Calculated properties

- β-Y2Si2O7 in C2/m, +3% biaxial strain in the (001) plane: DFT-PBEsol distance from Si to its farthest first-shell neighbor 1.654 angstrom, lattice strain Δd/d<sub>0</sub> of the (001) planes -3.476 %